Simulation summary

Crystal & Case & Method & Remark & Shortest Zr–O bond length [Å] & Maximum Zr–O bond length [Å] & r(Zr_surf–O_ads) [Å] \\
\hline
hydroxylated monoclinic ZrO$_{2}$($\bar{1}$11) surface (4.5 bridging OH/nm²) & surface Zr atom (bonded to 6 O, and to O of the adsorbate; 1.6 Å below the adsorbate-free surface's top heavy atom; one of 2 alike) beside intact adsorbed Si(OEt)4, coverage 0.75 per nm² & r²SCAN+rVV10 & a bond of the surface opens & 2.04 & 2.28 & 2.33 \\